According to PET-MAD-S 1.6 (machine-learned potential), Rb2NaLiBr4 in P4mm has a formation energy of -1.94 eV per atom.